Simulation summary

| Formula | Symmetry | Theory | Median phonon energy weighted by contribution to the resistivity at 77 K [meV] |
|---|---|---|---|
| Ru2 Si1 | #62 | r²SCAN | 17 |